At the r²SCAN+rVV10 level, trizinc diantimonide (#12) shows a ρ of 5.91 g cm⁻³. As measured, Zn3Sb2 (phase not stated) has a density of 6.3 g/cm³. At the r2SCAN level, Nb3O7Cl (Pnma) shows a nearest-neighbour Nb–O distance of 1.80 Å and a nearest-neighbour Nb–Cl distance of 2.63 Å. At the r2SCAN level, Hf3Ir2In3 (P-62m) shows a plasma energy of 3.21 eV, a r.m.s. Fermi speed of 5.12 ×10⁵ m/s, a ρλ of 26.7 ×10⁻¹⁶ Ω m², a lowest plasma frequency ω_p of 2.08 eV, a highest plasma frequency ω_p in any direction of 4.72 eV and a ρλ product along the best axis of 13.3 ×10⁻¹⁶ Ω m². According to r2SCAN, Pd2AuAl2 (P4/mbm) has a nearest-neighbour Pd–Al distance of 2.56 Å and a nearest-neighbour Au–Al distance of 2.74 Å. At the r²SCAN+U level, AlTi2O5 (Cmcm) shows a conduction-band density-of-states effective mass of 2.1 m_0, an effective density of states at the conduction band edge at 300 K of 7.4e+19 per cm³, a spacing of the two lowest conduction bands in the spin channel of the CBM of 0.00 eV, an absolute energy difference between the majority- and minority-spin conduction band edges of 0.34 eV, an effective mass (holes) of 1.6 m_0 and a hole density-of-states effective mass of 2.1 m_0. At the r2SCAN level, Mo2AsP3 (Cm) shows a DOS at E_F of 0.17 per eV per atom. According to r2SCAN, titanium aluminum carbide (Ti₂Al₄C₅) (#166) has a bare Drude plasma energy of 2.61 eV, a minimum principal-axis bare plasma energy ħω_p,min of 0.81 eV, an energy of the lowest plasmon mode of 21.01 eV, a solar absorptivity of the opaque material of 62 %, a daylight transmittance of a 10 nm film of 49 % and a hyperbolic bandwidth of 0.32 eV. According to r2SCAN, the La-Pt-Cu compound La₂PtCu (#11) has a reflectivity (450 nm) of 39 %, a reflectivity (550 nm) of 47 %, a reflectivity (633 nm) of 53 % and a reflectivity (650 nm) of 54 %. At the r²SCAN+rVV10 level, Ge1 Sb4 Te4 (#164) shows a mean atoms-in-molecules (AIM) basin volume for Ge of 20.3 Å³, a mean atoms-in-molecules (AIM) basin volume for Sb of 29.3 Å³ and a mean atoms-in-molecules (AIM) basin volume for Te of 35.0 Å³. According to r2SCAN, LaHfTaO6 (P-31c) has a nearest-neighbour Ta–O distance of 1.99 Å, a nearest-neighbour Hf–O distance of 2.08 Å and a nearest-neighbour La–O distance of 2.47 Å. At the r2SCAN level, ScAu4Zn2Al (R-3m) shows an ε_2^inter(3 eV) of 11 and an ε_2^inter(5 eV) of 5.0. According to r2SCAN, the Y-Ni-Ag compound Y₈NiAg₂ (#12) has a modulus of elasticity in shear of 22.5 GPa, a Young's modulus E of 59.1 GPa, a Poisson ratio (ν) of 0.31, a ρ of 5.49 g cm⁻³, a K of 52.7 GPa and a universal anisotropy index A^U of 0.73. At the HSE06 level, C₁₂H₈Cl₂N₂O₂Os (#7) shows a calculated bandgap energy of 3.02 eV. According to r2SCAN, lanthanum ruthenium platinum arsenide (La₂RuPt₃As₄) (#115) has a maximum integrated spin magnetization within an atomic sphere of 0.73 Bohr magnetons. According to r²SCAN+rVV10, barium calcium selenide (Ba₂CaSe₃) (#164) has an average Bader charge of Ba of 1.42 e, an average Bader charge of Ca of 1.52 e and an average Bader charge of Se of -1.46 e. According to r2SCAN, palladium telluride (Pd₃Te) (#225) has an average volume per atom of 16.8 Å³ per atom.